formula & space group & method & result \\
\hline
monoclinic Sc4Pt3Cu & Pm & r2SCAN & average Bader volume per Sc atom 11.0 Å^3; average Bader volume per Pt atom 27.6 Å^3; average Bader volume per Cu atom 20.2 Å^3 \\
orthorhombic HfRh6Zn5 & Cmmm & r2SCAN & average Bader volume per Hf atom 11.6 Å^3; average Bader volume per Rh atom 16.8 Å^3; average Bader volume per Zn atom 10.8 Å^3 \\
monoclinic TlAgMnBr5 & C2/c & r²SCAN+U+rVV10 & average Bader volume per Tl atom 32.5 Å^3; average Bader volume per Ag atom 23.5 Å^3; average Bader volume per Mn atom 11.4 Å^3; average Bader volume per Br atom 34.8 Å^3 \\
Zn4InGaO7 & P63/mmc & r2SCAN & average Bader volume per Zn atom 10.5 Å^3; average Bader volume per In atom 11.7 Å^3; average Bader volume per Ga atom 7.8 Å^3; average Bader volume per O atom 13.0 Å^3 \\
rhombohedral ordered Sc2Mg0.5Zn0.5Rh & R-3m & r2SCAN & average Bader volume per Sc atom 11.7 Å^3; average Bader volume per Mg atom 7.5 Å^3; average Bader volume per Rh atom 34.7 Å^3; average Bader volume per Zn atom 21.4 Å^3 \\
Pd4CuAu4 & I4/mmm & r2SCAN & average Bader volume per Pd atom 15.2 Å^3; average Bader volume per Cu atom 11.3 Å^3; average Bader volume per Au atom 17.3 Å^3 \\
trigonal TiTa2Te4Se2 & P3m1 & r²SCAN+rVV10 & average Bader volume per Ti atom 10.4 Å^3; average Bader volume per Ta atom 15.8 Å^3; average Bader volume per Te atom 33.3 Å^3; average Bader volume per Se atom 31.9 Å^3 \\
rhombohedral PdAu8Al6 & R-3 & r2SCAN & average Bader volume per Pd atom 20.9 Å^3; average Bader volume per Au atom 24.7 Å^3; average Bader volume per Al atom 6.5 Å^3 \\
monoclinic KB5O7(OH)2 & P2_1/c & r2SCAN & average Bader volume per K atom 21.0 Å^3; average Bader volume per H atom 2.1 Å^3; average Bader volume per B atom 1.4 Å^3; average Bader volume per O atom 16.3 Å^3 \\
rhombohedral La2Al17 & R-3m & r2SCAN & average Bader volume per La atom 23.1 Å^3; average Bader volume per Al atom 17.8 Å^3 \\
monoclinic CH3NH3SnCl3 & Pm & r²SCAN+rVV10 & average Bader volume per N atom 13.1 Å^3; average Bader volume per H atom 5.1 Å^3; average Bader volume per Sn atom 23.4 Å^3; average Bader volume per C atom 10.3 Å^3; average Bader volume per Cl atom 33.1 Å^3 \\
orthorhombic ordered ZrAsSe0.5S0.5 & Imm2 & r2SCAN & average Bader volume per Zr atom 13.3 Å^3; average Bader volume per As atom 23.2 Å^3; average Bader volume per Se atom 24.3 Å^3; average Bader volume per S atom 22.9 Å^3 \\
monoclinic Cs2RbTl3I6 & C2/m & r²SCAN+rVV10 & average Bader volume per Cs atom 41.1 Å^3; average Bader volume per Rb atom 31.3 Å^3; average Bader volume per Tl atom 35.0 Å^3; average Bader volume per I atom 57.4 Å^3 \\
monoclinic Rb2Ge3P3 & C2/m & r²SCAN+rVV10 & average Bader volume per Rb atom 28.7 Å^3; average Bader volume per Ge atom 21.7 Å^3; average Bader volume per P atom 30.9 Å^3 \\
Ca3YSc3Te8 & R-3m & r²SCAN+rVV10 & average Bader volume per Ca atom 14.4 Å^3; average Bader volume per Y atom 16.3 Å^3; average Bader volume per Sc atom 12.4 Å^3; average Bader volume per Te atom 43.8 Å^3 \\
triclinic CaAs2I8 & P-1 & r²SCAN+rVV10 & average Bader volume per Ca atom 14.3 Å^3; average Bader volume per As atom 20.5 Å^3; average Bader volume per I atom 46.7 Å^3 \\